Relaxed structures from a DFT study of these cases:
- tricarbonyl(trimethylenemethane)ruthenium adsorbed on a full inhibitor layer of diethyl sulfide (bound by Et2S → C2H5S* + C2H5*; 2.5 per nm²) on bare Ru(0001)
- the reaction Ru(tmm)(CO)3 → Ru(tmm)(CO)2* + CO* (Ru(tmm)(CO)3 = tricarbonyl(trimethylenemethane)ruthenium) at a full inhibitor layer of diethyl sulfide (bound by Et2S → C2H5S* + C2H5*; 2.5 per nm²) on bare Ru(0001)
- the reaction Ru(tmm)(CO)3 → C7H5O3Ru* + H* (by C-H scission; Ru(tmm)(CO)3 = tricarbonyl(trimethylenemethane)ruthenium) at a full inhibitor layer of diethyl sulfide (bound by Et2S → C2H5S* + C2H5*; 2.5 per nm²) on bare Ru(0001)
- the reaction [C2H5S]* + Ru(tmm)(CO)3 → [C2H5S]Ru(tmm)(CO)2* + CO (Ru(tmm)(CO)3 = tricarbonyl(trimethylenemethane)ruthenium) at a full inhibitor layer of diethyl sulfide (bound by Et2S → C2H5S* + C2H5*; 2.5 per nm²) on bare Ru(0001)
- tricarbonyl(trimethylenemethane)ruthenium adsorbed on a full inhibitor layer of diethyl sulfide (bound by Et2S → C2H5S* + C2H5*; 2.5 per nm²), less one molecule per cell, on bare Ru(0001)
- the reaction Ru(tmm)(CO)3 → Ru(tmm)(CO)2* + CO* (Ru(tmm)(CO)3 = tricarbonyl(trimethylenemethane)ruthenium) at a full inhibitor layer of diethyl sulfide (bound by Et2S → C2H5S* + C2H5*; 2.5 per nm²), less one molecule per cell, on bare Ru(0001)

They can include metastable forms and reference structures, such as a clean host or a free molecule. Learned potentials proposed many of the starting structures, and made any amorphous part.

A slab (C23H46O3Ru101S4), relaxed in r2SCAN+rVV10 with the first 50 atoms held:
177
Lattice="13.485 0 0 -6.7425 11.6784 0 0 0 27.5" pbc="T T F"
Ru 0 1.557 6
Ru 2.697 1.557 6
Ru 5.394 1.557 6
Ru 8.091 1.557 6
Ru 10.788 1.557 6
Ru -1.349 3.893 6
Ru 1.348 3.893 6
Ru 4.045 3.893 6
Ru 6.742 3.893 6
Ru 9.439 3.893 6
Ru -2.697 6.229 6
Ru 0 6.229 6
Ru 2.697 6.229 6
Ru 5.394 6.229 6
Ru 8.091 6.229 6
Ru -4.046 8.564 6
Ru -1.349 8.564 6
Ru 1.348 8.564 6
Ru 4.045 8.564 6
Ru 6.742 8.564 6
Ru -5.394 10.9 6
Ru -2.697 10.9 6
Ru 0 10.9 6
Ru 2.697 10.9 6
Ru 5.394 10.9 6
Ru 1.348 0.779 8.126
Ru 4.045 0.779 8.126
Ru 6.742 0.779 8.126
Ru 9.439 0.779 8.126
Ru 12.136 0.779 8.126
Ru 0 3.114 8.126
Ru 2.697 3.114 8.126
Ru 5.394 3.114 8.126
Ru 8.091 3.114 8.126
Ru 10.788 3.114 8.126
Ru -1.349 5.45 8.126
Ru 1.348 5.45 8.126
Ru 4.045 5.45 8.126
Ru 6.742 5.45 8.126
Ru 9.439 5.45 8.126
Ru -2.697 7.786 8.126
Ru 0 7.786 8.126
Ru 2.697 7.786 8.126
Ru 5.394 7.786 8.126
Ru 8.091 7.786 8.126
Ru -4.046 10.121 8.126
Ru -1.349 10.121 8.126
Ru 1.348 10.121 8.126
Ru 4.045 10.121 8.126
Ru 6.742 10.121 8.126
Ru 0.002 1.552 10.234
Ru 10.781 1.556 10.238
Ru -1.358 3.896 10.246
Ru 4.048 3.902 10.227
Ru -2.697 6.23 10.241
Ru -0.001 6.231 10.221
Ru 2.693 6.226 10.249
Ru 8.101 6.227 10.248
Ru -4.046 8.564 10.24
Ru -1.35 8.561 10.243
Ru 4.05 8.561 10.234
Ru -2.693 10.893 10.248
Ru 2.701 10.92 10.249
Ru 5.385 10.906 10.243
Ru 2.691 1.554 10.271
Ru 5.396 1.568 10.253
Ru 8.098 1.556 10.266
Ru 1.343 3.899 10.259
Ru 6.733 3.883 10.252
Ru 9.44 3.894 10.258
Ru 5.392 6.228 10.254
Ru 6.742 8.549 10.257
Ru 1.337 8.568 10.264
Ru -5.385 10.911 10.257
Ru -0.004 10.901 10.253
Ru 4.043 0.746 12.3
Ru 1.368 0.764 12.346
Ru 6.729 0.774 12.293
Ru 12.101 0.761 12.319
Ru -0.014 3.107 12.307
Ru 2.718 3.146 12.302
Ru 5.372 3.139 12.312
Ru 8.107 3.12 12.305
Ru 10.777 3.123 12.286
Ru -1.405 5.419 12.334
Ru 1.337 5.449 12.332
Ru 4.038 5.38 12.318
Ru 9.398 5.375 12.336
Ru 6.772 5.462 12.296
Ru -2.704 7.79 12.32
Ru -0.016 7.831 12.341
Ru 2.689 7.772 12.309
Ru 5.416 7.755 12.335
Ru 8.069 7.785 12.328
Ru -4.053 10.139 12.324
Ru 1.348 10.121 12.289
Ru 4.057 10.117 12.299
Ru 6.741 10.116 12.262
Ru -1.305 10.194 12.337
Ru 9.434 0.745 12.366
S -0.041 1.563 14.009
C 4.03 4.064 14.043
S -0.078 6.25 13.998
S -4.092 8.603 14.029
S 4.041 8.551 14.001
C 8.264 4.709 14.088
C -1.27 11.521 14.084
H 6.279 0.641 14.215
H 3.154 3.341 14.205
H 4.93 3.376 14.229
H 8.018 3.605 14.232
H 4.528 0.449 14.273
H 7.257 5.205 14.274
C 9.262 0.12 14.42
H 1.816 10.944 14.53
H 3.504 11.383 14.659
H 3.128 5.697 15.129
C 3.975 5.018 15.242
H 7.916 1.602 15.292
H 10.074 4.496 15.266
C 9.146 5.073 15.292
H 4.882 5.624 15.285
H 9.422 6.128 15.27
H -1.804 9.774 15.274
H -0.095 10.163 15.291
C -1.094 10.601 15.3
C 8.916 1.191 15.442
H 9.621 2.026 15.38
H -5.534 10.666 15.504
H 1.202 3.619 15.691
H 5.473 10.47 15.68
C -0.064 1.879 15.829
C -0.375 6.462 15.807
C 4.142 8.786 15.827
H 6.283 8.907 15.811
H -3.844 11.012 15.827
H -1.327 6.996 15.854
H 0.951 8.152 15.933
C -4.335 8.91 15.852
H 2.068 2.118 16.042
H -1 2.412 16.008
H 6.292 3.02 16.09
H 3.257 9.366 16.098
C -4.676 10.362 16.105
C 1.151 2.678 16.247
H 3.87 4.478 16.19
H 8.633 4.875 16.242
H -0.51 5.457 16.215
H 8.356 8.228 16.161
C 5.434 9.493 16.167
H -1.221 11.148 16.244
H -0.111 0.902 16.316
H 4.076 7.791 16.271
H -3.406 8.606 16.339
H 8.957 0.793 16.467
H 1.674 6.631 16.469
C 0.755 7.22 16.467
H 4.747 2.181 16.628
C 5.726 2.566 16.896
H 5.53 9.628 17.248
H -4.909 10.516 17.164
H 1.112 2.903 17.315
O 6.537 6.426 17.485
H 0.501 7.456 17.504
H 8.253 3.073 17.584
C 6.429 1.973 17.988
C 6.246 5.439 17.988
C 7.638 2.639 18.362
Ru 5.75 3.774 18.788
H 4.624 1.149 18.865
C 3.881 4.158 18.896
O 2.756 4.366 18.957
C 5.606 1.553 19.08
H 8.157 2.312 19.255
H 6.081 1.196 19.985
C 6.186 4.232 20.592
O 6.472 4.476 21.673

A slab (C23H46O3Ru101S4), relaxed in r2SCAN+rVV10 with the first 50 atoms held:
177
Lattice="13.485 0 0 -6.7425 11.6784 0 0 0 27.5" pbc="T T F"
Ru 0 1.557 6
Ru 2.697 1.557 6
Ru 5.394 1.557 6
Ru 8.091 1.557 6
Ru 10.788 1.557 6
Ru -1.349 3.893 6
Ru 1.348 3.893 6
Ru 4.045 3.893 6
Ru 6.742 3.893 6
Ru 9.439 3.893 6
Ru -2.697 6.229 6
Ru 0 6.229 6
Ru 2.697 6.229 6
Ru 5.394 6.229 6
Ru 8.091 6.229 6
Ru -4.046 8.564 6
Ru -1.349 8.564 6
Ru 1.348 8.564 6
Ru 4.045 8.564 6
Ru 6.742 8.564 6
Ru -5.394 10.9 6
Ru -2.697 10.9 6
Ru 0 10.9 6
Ru 2.697 10.9 6
Ru 5.394 10.9 6
Ru 1.348 0.779 8.126
Ru 4.045 0.779 8.126
Ru 6.742 0.779 8.126
Ru 9.439 0.779 8.126
Ru 12.136 0.779 8.126
Ru 0 3.114 8.126
Ru 2.697 3.114 8.126
Ru 5.394 3.114 8.126
Ru 8.091 3.114 8.126
Ru 10.788 3.114 8.126
Ru -1.349 5.45 8.126
Ru 1.348 5.45 8.126
Ru 4.045 5.45 8.126
Ru 6.742 5.45 8.126
Ru 9.439 5.45 8.126
Ru -2.697 7.786 8.126
Ru 0 7.786 8.126
Ru 2.697 7.786 8.126
Ru 5.394 7.786 8.126
Ru 8.091 7.786 8.126
Ru -4.046 10.121 8.126
Ru -1.349 10.121 8.126
Ru 1.348 10.121 8.126
Ru 4.045 10.121 8.126
Ru 6.742 10.121 8.126
Ru 0.001 1.553 10.232
Ru 10.782 1.559 10.232
Ru -1.358 3.896 10.244
Ru 4.047 3.903 10.227
Ru -2.697 6.23 10.238
Ru -0.001 6.232 10.222
Ru 8.1 6.226 10.248
Ru -4.046 8.562 10.238
Ru -1.349 8.562 10.244
Ru 4.048 8.561 10.235
Ru -2.695 10.893 10.247
Ru 5.383 10.906 10.249
Ru 2.688 1.555 10.265
Ru 5.393 1.567 10.252
Ru 8.1 1.553 10.268
Ru 1.343 3.9 10.259
Ru 6.734 3.882 10.251
Ru 9.442 3.892 10.258
Ru 2.695 6.228 10.251
Ru 5.391 6.227 10.256
Ru 6.741 8.55 10.256
Ru 1.337 8.569 10.269
Ru -5.387 10.909 10.256
Ru -0.004 10.898 10.254
Ru 2.704 10.918 10.254
Ru 4.033 0.74 12.297
Ru 1.364 0.765 12.342
Ru 6.718 0.783 12.282
Ru 12.099 0.763 12.318
Ru -0.014 3.108 12.306
Ru 2.716 3.144 12.3
Ru 5.372 3.136 12.309
Ru 8.11 3.118 12.31
Ru 10.775 3.118 12.286
Ru -1.403 5.419 12.329
Ru 4.038 5.378 12.327
Ru 9.399 5.377 12.333
Ru 1.338 5.45 12.333
Ru 6.771 5.46 12.296
Ru -2.707 7.788 12.317
Ru -0.019 7.829 12.341
Ru 2.692 7.775 12.314
Ru 5.413 7.754 12.334
Ru 8.066 7.782 12.327
Ru -4.055 10.133 12.32
Ru 1.361 10.133 12.303
Ru 4.062 10.124 12.313
Ru 6.74 10.116 12.264
Ru -1.314 10.195 12.335
Ru 9.415 0.744 12.368
S -0.036 1.565 14.006
C 4.047 4.036 14.041
S -0.08 6.246 13.996
S 4.048 8.548 14.007
S -4.091 8.594 14.026
C 8.278 4.699 14.075
C -1.358 11.535 14.086
H 3.163 3.324 14.202
H 4.939 3.322 14.201
H 8.038 3.588 14.214
H 4.41 0.424 14.257
H 6.141 0.676 14.252
H 7.267 5.185 14.266
C 8.904 0.09 14.359
H 1.842 10.693 14.408
H 8.03 0.651 14.695
H -1.789 9.67 15.147
H 4.198 11.46 15.084
H 3.17 5.607 15.228
H 9.486 6.089 15.244
H 10.051 4.426 15.293
C 4.039 4.947 15.273
C 9.154 5.051 15.287
H 4.933 5.575 15.29
H -0.15 10.266 15.346
C -1.193 10.575 15.274
C 10.027 0.304 15.371
H 10.279 1.368 15.427
H -5.575 10.599 15.495
H 1.329 3.505 15.75
C -0.022 1.827 15.835
H 6.377 3.002 15.789
C -0.372 6.393 15.81
H 6.292 8.395 15.85
C 4.16 8.598 15.848
H -3.903 11.014 15.827
H -1.365 6.842 15.886
C -4.308 8.896 15.852
H 5.732 10.068 15.887
H 2.125 1.944 15.991
H -0.921 2.41 16.047
H 0.777 8.204 15.994
C -4.709 10.332 16.103
H 7.991 2.215 16.181
H 3.994 4.383 16.214
H 8.611 4.896 16.227
H -0.417 5.371 16.194
H 3.944 7.587 16.194
H 8.422 8.181 16.181
H 3.363 9.27 16.175
H -1.473 11.052 16.222
H -0.123 0.84 16.291
C 1.246 2.539 16.255
H -3.356 8.639 16.321
C 5.535 9.063 16.264
H 1.674 6.739 16.4
H 2.992 11.65 16.379
C 6.979 2.439 16.494
C 0.701 7.227 16.474
H 4.412 2.556 17.217
H -4.955 10.481 17.159
H 1.25 2.706 17.336
C 6.327 1.559 17.412
H 5.627 9.069 17.354
H 0.47 7.371 17.532
C 5.061 2.016 17.895
O 5.903 6.021 17.928
H 8.194 0.718 18.123
C 6.244 4.96 18.193
C 7.181 0.98 18.402
Ru 6.848 3.191 18.595
H 4.569 1.454 18.68
C 8.695 3.646 18.77
O 9.815 3.873 18.839
H 6.735 0.398 19.199
C 6.41 3.216 20.459
O 6.133 3.191 21.568

A slab (C16H40Ru100S4), relaxed in r2SCAN+rVV10 with the first 50 atoms held:
160
Lattice="13.485 0 0 -6.7425 11.6784 0 0 0 25" pbc="T T F"
Ru 0 1.557 6
Ru 2.697 1.557 6
Ru 5.394 1.557 6
Ru 8.091 1.557 6
Ru 10.788 1.557 6
Ru -1.349 3.893 6
Ru 1.348 3.893 6
Ru 4.045 3.893 6
Ru 6.742 3.893 6
Ru 9.439 3.893 6
Ru -2.697 6.229 6
Ru 0 6.229 6
Ru 2.697 6.229 6
Ru 5.394 6.229 6
Ru 8.091 6.229 6
Ru -4.046 8.564 6
Ru -1.349 8.564 6
Ru 1.348 8.564 6
Ru 4.045 8.564 6
Ru 6.742 8.564 6
Ru -5.394 10.9 6
Ru -2.697 10.9 6
Ru 0 10.9 6
Ru 2.697 10.9 6
Ru 5.394 10.9 6
Ru 1.348 0.779 8.126
Ru 4.045 0.779 8.126
Ru 6.742 0.779 8.126
Ru 9.439 0.779 8.126
Ru 12.136 0.779 8.126
Ru 0 3.114 8.126
Ru 2.697 3.114 8.126
Ru 5.394 3.114 8.126
Ru 8.091 3.114 8.126
Ru 10.788 3.114 8.126
Ru -1.349 5.45 8.126
Ru 1.348 5.45 8.126
Ru 4.045 5.45 8.126
Ru 6.742 5.45 8.126
Ru 9.439 5.45 8.126
Ru -2.697 7.786 8.126
Ru 0 7.786 8.126
Ru 2.697 7.786 8.126
Ru 5.394 7.786 8.126
Ru 8.091 7.786 8.126
Ru -4.046 10.121 8.126
Ru -1.349 10.121 8.126
Ru 1.348 10.121 8.126
Ru 4.045 10.121 8.126
Ru 6.742 10.121 8.126
Ru 5.39 1.568 10.242
Ru 10.8 1.56 10.237
Ru -2.699 6.22 10.248
Ru 0.005 6.234 10.219
Ru 2.696 6.228 10.248
Ru 8.09 6.219 10.247
Ru 6.742 8.546 10.238
Ru -4.047 8.56 10.231
Ru -1.344 8.561 10.236
Ru 4.052 8.563 10.23
Ru -5.38 10.902 10.249
Ru -2.691 10.885 10.249
Ru -0.005 10.895 10.239
Ru 5.387 10.915 10.231
Ru -0.014 1.539 10.287
Ru 2.69 1.571 10.273
Ru 8.103 1.568 10.254
Ru -1.354 3.897 10.253
Ru 1.356 3.892 10.251
Ru 4.035 3.878 10.253
Ru 6.747 3.887 10.264
Ru 9.435 3.89 10.256
Ru 5.401 6.219 10.251
Ru 1.337 8.571 10.262
Ru 2.719 10.93 10.264
Ru 4.039 0.737 12.279
Ru 1.385 0.782 12.336
Ru 6.733 0.784 12.272
Ru 0.04 3.123 12.289
Ru 5.388 3.145 12.322
Ru 8.087 3.145 12.302
Ru 10.786 3.098 12.321
Ru 4.06 5.435 12.289
Ru 6.78 5.448 12.298
Ru 9.43 5.409 12.295
Ru -1.374 5.452 12.317
Ru 1.378 5.457 12.319
Ru -2.697 7.779 12.309
Ru -0.005 7.827 12.334
Ru 2.711 7.799 12.296
Ru 5.432 7.75 12.337
Ru 8.073 7.756 12.317
Ru -4.043 10.116 12.319
Ru 1.357 10.143 12.29
Ru 4.046 10.132 12.309
Ru -1.309 10.198 12.326
Ru 6.742 10.153 12.263
Ru 9.393 0.762 12.354
Ru 2.767 3.138 12.37
Ru 12.148 0.854 12.57
S -0.001 6.25 13.991
S -4.091 8.521 14.033
S 4.041 8.512 14.026
S 6.76 11.443 14.134
C -1.332 11.502 14.063
H 4.459 0.428 14.225
H 6.21 0.615 14.198
C 11.706 2.196 14.231
H 10.871 3.005 14.181
C 3.865 3.256 14.242
H 4.972 2.964 14.263
H 0.106 3.455 14.28
C 8.98 0.175 14.376
H 1.559 10.963 14.412
H 4.26 5.41 14.486
H 3.197 11.449 14.716
H 3.42 2.433 14.813
H 11.216 1.499 14.918
C -0.596 2.862 14.921
C 3.759 4.568 15.01
H 7.562 1.711 15.07
H 2.719 4.858 15.164
H -2.001 9.847 15.282
H -0.259 10.085 15.311
C -1.218 10.605 15.3
C 8.485 1.215 15.38
H 0.045 2.132 15.413
H 9.223 2.01 15.507
H 4.97 10.7 15.527
H 7.682 8.087 15.613
H -0.94 3.6 15.655
C 6.029 10.846 15.741
C -0.07 6.302 15.836
H 3.553 7.056 15.847
C 3.779 8.122 15.824
C -4.725 8.185 15.753
H 1.765 8.884 15.787
H -2.18 5.882 15.936
H -1.783 7.596 15.892
H 6.489 9.867 15.877
H 4.269 4.516 15.982
H 9.158 7.206 16.023
H 0.66 7.054 16.137
H 0.271 5.324 16.18
H -1.312 11.184 16.228
C -1.472 6.632 16.296
H 4.735 8.291 16.322
H -4.575 10.26 16.323
H 8.309 0.767 16.369
C 2.659 8.955 16.411
H 2.93 10.01 16.475
C -4.353 9.273 16.736
C 13.003 0.063 16.94
H 12.41 0.975 16.887
H 0.569 0.339 17.042
H -3.293 9.247 16.985
H -1.52 6.672 17.388
H 2.413 8.602 17.417
H -4.922 9.153 17.663
H 5.967 11.208 17.849

A slab (C23H46O3Ru101S4), relaxed in r2SCAN+rVV10 with the first 50 atoms held:
177
Lattice="13.485 0 0 -6.7425 11.6784 0 0 0 27.5" pbc="T T F"
Ru 0 1.557 6
Ru 2.697 1.557 6
Ru 5.394 1.557 6
Ru 8.091 1.557 6
Ru 10.788 1.557 6
Ru -1.349 3.893 6
Ru 1.348 3.893 6
Ru 4.045 3.893 6
Ru 6.742 3.893 6
Ru 9.439 3.893 6
Ru -2.697 6.229 6
Ru 0 6.229 6
Ru 2.697 6.229 6
Ru 5.394 6.229 6
Ru 8.091 6.229 6
Ru -4.046 8.564 6
Ru -1.349 8.564 6
Ru 1.348 8.564 6
Ru 4.045 8.564 6
Ru 6.742 8.564 6
Ru -5.394 10.9 6
Ru -2.697 10.9 6
Ru 0 10.9 6
Ru 2.697 10.9 6
Ru 5.394 10.9 6
Ru 1.348 0.779 8.126
Ru 4.045 0.779 8.126
Ru 6.742 0.779 8.126
Ru 9.439 0.779 8.126
Ru 12.136 0.779 8.126
Ru 0 3.114 8.126
Ru 2.697 3.114 8.126
Ru 5.394 3.114 8.126
Ru 8.091 3.114 8.126
Ru 10.788 3.114 8.126
Ru -1.349 5.45 8.126
Ru 1.348 5.45 8.126
Ru 4.045 5.45 8.126
Ru 6.742 5.45 8.126
Ru 9.439 5.45 8.126
Ru -2.697 7.786 8.126
Ru 0 7.786 8.126
Ru 2.697 7.786 8.126
Ru 5.394 7.786 8.126
Ru 8.091 7.786 8.126
Ru -4.046 10.121 8.126
Ru -1.349 10.121 8.126
Ru 1.348 10.121 8.126
Ru 4.045 10.121 8.126
Ru 6.742 10.121 8.126
Ru 0.003 1.557 10.234
Ru 5.385 1.567 10.232
Ru 10.784 1.584 10.228
Ru -1.37 3.897 10.249
Ru 9.448 3.899 10.241
Ru 0.01 6.234 10.223
Ru 2.699 6.212 10.233
Ru -4.056 8.544 10.223
Ru -1.355 8.567 10.225
Ru 1.334 8.574 10.245
Ru 4.054 8.556 10.21
Ru -5.393 10.887 10.243
Ru -2.69 10.893 10.237
Ru -0.001 10.891 10.236
Ru 2.704 10.927 10.247
Ru 5.389 10.881 10.244
Ru 2.69 1.567 10.261
Ru 8.107 1.581 10.265
Ru 1.357 3.887 10.253
Ru 4.03 3.878 10.253
Ru 6.76 3.895 10.252
Ru -2.709 6.228 10.255
Ru 5.394 6.243 10.264
Ru 8.083 6.235 10.259
Ru 6.763 8.517 10.287
Ru 6.723 0.761 12.242
Ru 4.033 0.748 12.271
Ru 12.135 0.736 12.277
Ru 1.357 0.769 12.308
Ru 9.418 0.761 12.339
Ru -0.005 3.108 12.282
Ru 5.382 3.096 12.28
Ru 4.035 5.419 12.292
Ru 6.725 5.437 12.334
Ru -1.324 5.478 12.284
Ru 1.362 5.465 12.3
Ru -2.683 7.799 12.309
Ru 0.001 7.839 12.301
Ru 2.683 7.773 12.255
Ru -4.029 10.134 12.278
Ru 4.04 10.11 12.283
Ru -1.318 10.205 12.316
Ru 1.374 10.15 12.288
Ru 6.743 10.159 12.311
Ru 10.829 3.047 12.379
Ru 2.702 3.122 12.355
Ru 8.14 3.104 12.396
Ru 9.534 5.415 12.429
Ru 5.385 7.735 12.523
Ru 8.105 7.719 12.68
C 6.832 3.814 13.821
S 0.057 6.337 14.014
C 6.697 7.992 14.037
S 3.83 8.522 14.033
H 6.265 0.674 14.145
S -3.834 8.796 14.074
C -1.232 11.511 14.057
S 6.641 11.644 14.108
H 0.035 2.784 14.21
H 4.555 0.379 14.296
H 1.699 10.651 14.262
C 2.315 11.603 14.28
C 11.301 2.61 14.439
O 5.917 3.122 14.354
C 9.954 5.398 14.408
C 2.897 3.171 14.493
H 4.165 4.966 14.526
H 3.301 11.223 14.568
H 11.187 1.553 14.664
Ru 7.957 5.312 14.655
H 3.663 2.449 14.783
H 2.44 5.254 14.837
H 1.952 2.83 14.926
C -0.832 3.123 14.852
H -0.832 4.2 14.898
H 10.508 3.146 14.958
C 3.252 4.55 15.009
H 0.065 10.136 15.1
H 7.61 1.316 15.18
O -2.622 5.468 15.169
O 6.603 8.287 15.196
C -0.914 10.591 15.236
H -1.627 9.773 15.3
H -4.577 11.338 15.346
C 8.534 0.793 15.414
H 9.274 1.557 15.648
H 5.084 10.612 15.566
H -0.485 2.733 15.817
H 3.495 7.031 15.847
C 3.719 8.099 15.829
C -4.093 9.287 15.85
C 6.057 11.062 15.773
C 0.301 6.36 15.857
H 1.35 6.621 15.991
H -5.088 8.897 16.039
H 1.719 8.909 16.004
H 6.741 10.258 16.026
H 5.671 4.501 16.111
H 3.492 4.555 16.084
C -4.047 10.778 16.118
H 0.16 5.326 16.175
C 6.317 5.36 16.196
H 4.721 8.258 16.224
H -0.906 11.133 16.19
H -3.038 11.168 16.186
H 8.366 0.206 16.327
H 7.633 3.06 16.306
H 5.86 6.337 16.268
H -0.402 8.345 16.321
C 8.248 3.946 16.372
H -1.658 7.099 16.358
H -3.366 8.719 16.431
C 2.674 8.938 16.53
H 9.293 3.801 16.624
C 8.454 6.32 16.615
C -0.617 7.313 16.585
H 2.985 9.981 16.604
H 11.947 1.157 16.697
C 7.625 5.178 16.717
H 7.972 7.278 16.717
C 12.736 0.426 16.866
H 9.504 6.245 16.864
H 0.202 0.949 16.979
H -4.541 10.969 17.076
H 2.516 8.557 17.543
H -0.465 7.2 17.663
H 5.782 11.595 17.811

A slab (C23H46O3Ru101S4), relaxed in r2SCAN+rVV10 with the first 50 atoms held:
177
Lattice="13.485 0 0 -6.7425 11.6784 0 0 0 27.5" pbc="T T F"
Ru 0 1.557 6
Ru 2.697 1.557 6
Ru 5.394 1.557 6
Ru 8.091 1.557 6
Ru 10.788 1.557 6
Ru -1.349 3.893 6
Ru 1.348 3.893 6
Ru 4.045 3.893 6
Ru 6.742 3.893 6
Ru 9.439 3.893 6
Ru -2.697 6.229 6
Ru 0 6.229 6
Ru 2.697 6.229 6
Ru 5.394 6.229 6
Ru 8.091 6.229 6
Ru -4.046 8.564 6
Ru -1.349 8.564 6
Ru 1.348 8.564 6
Ru 4.045 8.564 6
Ru 6.742 8.564 6
Ru -5.394 10.9 6
Ru -2.697 10.9 6
Ru 0 10.9 6
Ru 2.697 10.9 6
Ru 5.394 10.9 6
Ru 1.348 0.779 8.126
Ru 4.045 0.779 8.126
Ru 6.742 0.779 8.126
Ru 9.439 0.779 8.126
Ru 12.136 0.779 8.126
Ru 0 3.114 8.126
Ru 2.697 3.114 8.126
Ru 5.394 3.114 8.126
Ru 8.091 3.114 8.126
Ru 10.788 3.114 8.126
Ru -1.349 5.45 8.126
Ru 1.348 5.45 8.126
Ru 4.045 5.45 8.126
Ru 6.742 5.45 8.126
Ru 9.439 5.45 8.126
Ru -2.697 7.786 8.126
Ru 0 7.786 8.126
Ru 2.697 7.786 8.126
Ru 5.394 7.786 8.126
Ru 8.091 7.786 8.126
Ru -4.046 10.121 8.126
Ru -1.349 10.121 8.126
Ru 1.348 10.121 8.126
Ru 4.045 10.121 8.126
Ru 6.742 10.121 8.126
Ru 5.386 1.566 10.233
Ru 10.797 1.564 10.222
Ru -1.356 3.898 10.241
Ru 1.359 3.888 10.247
Ru 4.033 3.879 10.248
Ru -2.709 6.232 10.25
Ru 0.007 6.234 10.22
Ru 2.697 6.218 10.227
Ru -4.057 8.542 10.224
Ru -1.355 8.564 10.231
Ru 1.333 8.572 10.242
Ru 4.057 8.558 10.208
Ru -5.394 10.89 10.242
Ru -2.689 10.892 10.235
Ru -0.001 10.892 10.235
Ru 5.39 10.901 10.232
Ru -0.011 1.541 10.267
Ru 2.691 1.566 10.259
Ru 8.107 1.579 10.267
Ru 6.762 3.894 10.253
Ru 9.441 3.906 10.257
Ru 5.396 6.244 10.261
Ru 8.082 6.238 10.253
Ru 6.76 8.516 10.284
Ru 2.717 10.934 10.251
Ru 6.726 0.759 12.247
Ru 2.699 7.792 12.243
Ru 4.031 0.746 12.269
Ru 9.415 0.74 12.342
Ru 1.374 0.772 12.315
Ru 0.015 3.131 12.274
Ru 2.706 3.121 12.343
Ru 5.377 3.096 12.279
Ru 10.788 3.062 12.294
Ru 4.033 5.422 12.284
Ru 6.725 5.439 12.335
Ru -1.32 5.478 12.277
Ru 1.37 5.462 12.3
Ru -2.689 7.794 12.316
Ru 0.003 7.831 12.308
Ru -4.027 10.132 12.279
Ru 1.376 10.144 12.279
Ru 4.044 10.13 12.282
Ru -1.314 10.202 12.315
Ru 6.739 10.154 12.29
Ru 8.122 3.11 12.4
Ru 9.533 5.42 12.432
Ru 12.146 0.847 12.535
Ru 5.376 7.735 12.525
Ru 8.085 7.729 12.697
C 6.814 3.818 13.828
S 0.04 6.289 14.011
S 3.815 8.527 14.043
C 6.668 7.946 14.062
S -3.849 8.792 14.081
C -1.215 11.479 14.071
S 6.763 11.526 14.107
H 6.278 0.647 14.152
C 11.639 2.119 14.216
H 10.76 2.859 14.171
H 4.573 0.339 14.32
H -0.173 3.593 14.272
H 1.685 10.65 14.282
C 2.322 11.585 14.292
O 5.895 3.134 14.362
C 9.975 5.209 14.391
C 2.897 3.129 14.479
H 4.152 4.926 14.545
Ru 7.985 5.286 14.648
H 3.297 11.182 14.584
H 3.657 2.397 14.759
H 11.188 1.384 14.886
C -0.69 2.824 14.895
H 1.948 2.785 14.892
H 2.437 5.2 14.895
C 3.252 4.492 15.033
O -2.591 5.103 15.139
H 0.089 10.079 15.089
H 7.61 1.278 15.206
H 0.074 2.131 15.229
O 6.528 8.222 15.223
C -0.88 10.551 15.241
H -1.602 9.741 15.317
C 8.567 0.804 15.413
H -4.484 11.37 15.386
H 9.278 1.614 15.575
H 5.045 10.83 15.574
H -1.044 3.407 15.75
H 2.365 7.667 15.668
C 3.433 7.871 15.739
H 3.973 6.928 15.806
C 6.083 11.092 15.782
C 0.058 6.164 15.862
C -4.14 9.282 15.854
H -5.162 8.946 16.006
H 6.607 10.167 16.005
H 3.507 4.46 16.104
H -0.404 5.205 16.073
H -1.686 7.395 16.061
H 5.711 4.525 16.16
C 6.38 5.369 16.234
H 1.106 6.127 16.16
C -4.006 10.76 16.154
H -0.851 11.09 16.196
H 7.621 3.044 16.3
C 8.271 3.906 16.348
H 5.954 6.359 16.319
H -2.976 11.082 16.252
H 8.474 0.254 16.361
H -0.168 8.248 16.382
C -0.695 7.303 16.506
H -3.47 8.666 16.454
H 9.319 3.725 16.558
C 8.555 6.277 16.584
C 7.698 5.155 16.715
H 8.099 7.247 16.699
H 3.265 9.779 16.748
H 12.248 1.232 16.844
H 9.609 6.177 16.808
C 12.954 0.407 16.918
C 3.749 8.809 16.881
H 0.475 0.82 16.996
H 4.823 8.958 16.983
H -4.505 10.957 17.108
H -0.812 7.109 17.576
H 3.374 8.375 17.812
H 6.001 11.553 17.851
